DFT results

Task: estimate the DD-PBE0 on HSE06 geometries result for the N–vacancy complex (NGe–VGe) in germanium-I (at the measured lattice, charge 0, spin 1/2, about Cs symmetry, nucleus: Ge with 4 Ge at 2.45 to 2.46 Å, 4.13 Å from the atom with the most spin) (remark: probably depends on the cell's size; sensitive to the k-mesh; rough, as it's sensitive to the k-mesh; the isotropic part lacks core polarization).
Answer: isotropic ⁷³Ge hyperfine coupling a -5.55 MHz and axial ⁷³Ge hyperfine coupling b (A∥ = a + 2b) -2.07 MHz